Calculated properties

compound; lab value; method; elastic constant C33 [GPa]; elastic constant C44 [GPa]; elastic constant C66 [GPa]
thorianite (thorium(IV) oxide); C44 = 79.7 GPa (cubic, single crystal, 298 K); MS2; 375; 78.0; 78.0